Calculated properties

[r²SCAN+rVV10] C4H5BrClN3 (P-1), +3% biaxial strain in the (001) plane: E(ε) − E(0) = 1.342 meV atom⁻¹, mean biaxial stress (tension positive) = 0.519 GPa
[r²SCAN] Hg3TeSe2 (Cmc21), -1% uniaxial strain along [001]: E(ε) − E(0) = 0.580 meV atom⁻¹, uniaxial stress (+ tensile, − compressive) = -0.575 GPa
[GGA-PBEsol] SBN50 (P2/m), +2.4% biaxial strain in the (100) plane: E(ε) − E(0) = 8.245 meV atom⁻¹, mean biaxial stress (tension positive) = 4.208 GPa
[PET-MAD-S 1.6 (machine-learned potential)] CdF6LiRb2 (Fm-3m), -0.5% biaxial strain in the (001) plane: E(ε) − E(0) = 0.164 meV atom⁻¹, mean biaxial stress (tension positive) = -0.328 GPa
[PET-MAD-S 1.6 (machine-learned potential)] Mg3Pb4S7 (R-3m), +0.75% shear strain between [1-100] and [0001]: E(ε) − E(0) = 0.198 meV atom⁻¹, shear stress σ_s = 0.358 GPa
[r²SCAN] Al2AsGaInP2Sb (Cm), -1% biaxial strain in the (010) plane: E(ε) − E(0) = 2.337 meV atom⁻¹, mean biaxial stress (tension positive) = -1.503 GPa
[r²SCAN] yttrium zirconate (Fd-3m), +2.4% uniaxial strain along [001]: E(ε) − E(0) = 6.011 meV atom⁻¹, uniaxial stress (+ tensile, − compressive) = 6.353 GPa
[MACE-MPA-0 (machine-learned potential)] FeRuPt4Ni4 (P4mm), -0.75% biaxial strain in the (110) plane: E(ε) − E(0) = 1.390 meV atom⁻¹, mean biaxial stress (tension positive) = -2.250 GPa